Computed values

compound & space group & theory & average electron effective mass [m_0] \\
\hline
C5H5O2N3 & P21/m & r2SCAN+rVV10 & 2.60 \\
CsTlMo2O8 & P-3m1 & r2SCAN & 8.80 \\
Cs4HfTe4 & I-42m & r2SCAN+rVV10 & 1.10 \\
Rb2NaMnO4 & P21/m & r2SCAN+U & 8.80 \\